PET-OMAD-S (machine-learned potential) gives the Va_Si^{0} defect (next to 1 Ge, 4 Si, 1 Ta and 4 W) in WTaGeSi3 (space group P4mm, tetragonal) (supercell size: 24 atoms, reference: pure elements) a ΔE_f of 2.9 eV.
AM05 predicts that the B_i^{0} defect in AuCo2Se4 (space group I4_1/amd, tetragonal) (supercell size: 28 atoms, reference: pure elements) (remark: doubtful: it includes the strain energy of another functional's geometry) has a ΔE_f of 1.2 eV.
DFT-LDA gives the Va_Ga^{0} defect in GaCsH4 (space group Pnma, orthorhombic) (supercell size: 48 atoms, reference: pure elements) (remark: doubtful) a ΔE_f of 1.9 eV.
optPBE-vdW gives the Va_C^{0} defect in AlTi2C (space group R-3m, rhombohedral) (supercell size: 28 atoms, reference: pure elements) (remark: doubtful: it includes the strain energy of another functional's geometry) a ΔE_f of 3.1 eV.
vdW-DF-C09 predicts that a neutral Br vacancy in RbO4Br (space group Pnma) (48-atom cell, from the pure elements) (remark: doubtful: it includes the strain energy of another functional's geometry) has a ΔE_f of -0.5 eV.
N12 gives the Sn_In^{0} defect (10-fold site) in SnIn5Sr3Ba2 (space group P-6m2, hexagonal) (supercell size: 33 atoms, reference: pure elements) (remark: doubtful: it includes the strain energy of another functional's geometry) a ΔE_f of -0.4 eV.
PET-OMAD-S (machine-learned potential) gives the Va_Pt^{0} defect in PtIrBa2Ge (space group P4/nmm, tetragonal) (supercell size: 30 atoms, reference: pure elements) a ΔE_f of 0.8 eV.
PET-MAD-S 1.6 (machine-learned potential) predicts that a neutral tungsten-on-bromine antisite defect (site 1 of 2) in tetragonal Cs$_2$WClBr$_5$ (space group I4mm) (36-atom cell, μ$_i$ = μ$_i$(pure element)) has a ΔE_f of 6.5 eV.